Simulation summary

Q: What does r2SCAN give for an O atom (bonded to 1 In and 2 Zn; 1.72 Å from the defect) at interstitial H (charge -1; as a hydroxyl; nearest metals Zn at 2.6 Å, In at 2.8 Å, In at 2.8 Å, Zn at 2.9 Å and Zn at 3.1 Å) in amorphous InGaZnO4 of low density (4.75 g/cm³) (remark: not checked against measurements; a learned potential made the glass; it may ionize in a larger cell; metals trap two of the electrons, and in HSE06 such forms are almost never as stable as charge +1; without the cell's charged background, about 0.2 eV higher per unit of positive charge; with the core hole its sign may differ)?
A: The initial-state O 1s core-level binding energy shift relative to the O average in the defect-free film is -0.61 eV and the O 1s binding energy shift in the initial-state approximation, relative to the same atom without the defect is 0.01 eV.